DFT results

Formula; Case; Functional; Remark; Defect-induced Ge 2p core-level binding energy shift (initial-state approximation, mean of 2 atoms at 1.7 Å from the defect centre) [eV]; Defect-induced Ge 2p core-level binding energy shift (initial-state approximation, mean of 2 atoms at 3.1 Å from the defect centre) [eV]; Defect-induced Ge 2p core-level binding energy shift (initial-state approximation, mean of 2 atoms at 3.2 Å from the defect centre) [eV]; Defect-induced Ge 2p core-level binding energy shift (initial-state approximation, mean of 2 atoms at 3.3 Å from the defect centre) [eV]; Defect-induced Ge 2p core-level binding energy shift (initial-state approximation, mean of 2 atoms at 4.0 Å from the defect centre) [eV]; Defect-induced Ge 2p core-level binding energy shift (initial-state approximation, mean of 3 atoms at 4.1 Å from the defect centre) [eV]
GeO2 on Ge(001); "interstitial H (charge +1; 7.3 Å into the Ge from the interface; nearest its centre are H at 0.0 Å, Ge at 1.7 Å and Ge at 1.7 Å) in a stack"; PBEsol on HSE06 geometries; "atoms' shifts narrowly missed their lab check; one small model of the interface"; 0.63; 0.27; 0.28; 0.29; 0.22; 0.23